Calculated properties

P63/mmc Zr2InN(0001) on Aem2 Bi2TeO5(100)
functional: r2SCAN+rVV10
shortest distance across: 2.06 Å
interface dipole: -0.20 eV

niobium nitride (10-10) [P-6m2]/potassium hexafluorosilicate (111) [Fm-3m] junction
functional: r2SCAN+rVV10
shortest distance across: 2.91 Å
interface dipole: 0.53 eV

nickel monoboride (111) [Cmcm]/yttrium tantalate (010) [P2/c] junction
functional: r2SCAN+rVV10
shortest distance across: 1.49 Å
interface dipole: 1.76 eV

nickel(110) [Fm-3m]/copper gallium telluride (110) [I-42d] junction
functional: r2SCAN+rVV10
shortest distance across: 2.33 Å
interface dipole: -0.10 eV

silver subfluoride (01-11) [P-3m1]/zirconia(111) [Fm-3m] junction
functional: r2SCAN+rVV10
shortest distance across: 2.07 Å
interface dipole: -0.37 eV

scandium trialuminide (100) [Pm-3m]/silicon carbide (110) [F-43m] junction
functional: r2SCAN+rVV10
shortest distance across: 2.00 Å
interface dipole: -0.62 eV

thorium mononitride (100) [Fm-3m]/phosphorus pentoxide (100) [Pnma] junction
functional: r2SCAN+rVV10
shortest distance across: 2.42 Å
interface dipole: -2.83 eV

Im-3m Cs(111) on R-3c Fe2O3(0001)
functional: r2SCAN+rVV10
shortest distance across: 2.67 Å
interface dipole: -1.62 eV

P63/mmc Zr3Al3C5(0001) on P63/m Si3N4(10-10)
functional: r2SCAN+rVV10
shortest distance across: 1.91 Å
interface dipole: -2.24 eV

ScNi<sub>2</sub>(110) [Fd-3m]/lanthanum aluminate (110) [Pm-3m] junction
functional: r2SCAN+rVV10
shortest distance across: 1.83 Å
interface dipole: 0.94 eV

titanium carbide (100) [Fm-3m]/HZO(001) [P2<sub>1</sub>] [ferroelectric hafnia (100)] junction
functional: r2SCAN+rVV10
shortest distance across: 1.94 Å
interface dipole: -0.77 eV

YMg(110) [Pm-3m]/Si<sub>3</sub>Ge(112) [P-4m2] [diamond structure (110)] junction
functional: r2SCAN+rVV10
shortest distance across: 2.73 Å
interface dipole: -1.03 eV

I4/mmm Pt2Si(112) on Pnma Ca3AsN(100)
functional: r2SCAN+rVV10
shortest distance across: 2.00 Å
interface dipole: 3.32 eV

LuRh<sub>2</sub>(110) [Fd-3m]/RbLuO<sub>2</sub>(10-14) [R-3m] junction
functional: r2SCAN+rVV10
shortest distance across: 2.10 Å
interface dipole: 2.82 eV

Ni<sub>3</sub>Ge(110) [Pm-3m]/CdZnTe<sub>2</sub>(112) [P-4m2] [zincblende (110)] junction
functional: r2SCAN+rVV10
shortest distance across: 2.42 Å
interface dipole: -0.29 eV

nickel monosilicide (001) [Pnma]/BaMg<sub>2</sub>P<sub>2</sub>(10-11) [P-3m1] junction
functional: r2SCAN+rVV10
shortest distance across: 2.38 Å
interface dipole: 2.32 eV

tin(110) [I4<sub>1</sub>/amd]/CaTa<sub>4</sub>O<sub>11</sub>(10-12) [P6<sub>3</sub>22] junction
functional: r2SCAN+rVV10
shortest distance across: 2.16 Å
interface dipole: 0.55 eV

ScPt(110) [Pm-3m]/barium titanate (010) [Amm2] junction
functional: r2SCAN+rVV10
shortest distance across: 1.93 Å
interface dipole: 0.08 eV

P63/mmc ZrNi3(0001) on Fm-3m ZrO2(111)
functional: r2SCAN+rVV10
shortest distance across: 1.97 Å
interface dipole: 0.67 eV

AuSn(10-11) [P6<sub>3</sub>/mmc]/boron nitride (110) [F-43m] junction
functional: r2SCAN+rVV10
shortest distance across: 2.28 Å
interface dipole: 0.01 eV

ScPd<sub>3</sub>(100) [Pm-3m]/magnesium fluoride (110) [P4<sub>2</sub>/mnm] junction
functional: r2SCAN+rVV10
shortest distance across: 2.06 Å
interface dipole: -0.15 eV

P-3m1 Ta2C(0001) on P-3m1 HfS2(0001)
functional: r2SCAN+rVV10
shortest distance across: 2.40 Å
interface dipole: -0.17 eV

indium(101) [I4/mmm]/CaIr<sub>2</sub>P<sub>2</sub>(0001) [P3<sub>2</sub>21] junction
functional: r2SCAN+rVV10
shortest distance across: 2.70 Å
interface dipole: -0.27 eV

I41/amd Sn(100) on P21212 As2SO6(001)
functional: r2SCAN+rVV10
shortest distance across: 3.05 Å
interface dipole: -0.09 eV